Calculated properties

With r2SCAN, we obtain for Li2ZnSc2Se4S [Cm] a mean separation ⟨d⟩ between scandium and its 4 closest neighbors of 2.551 Å.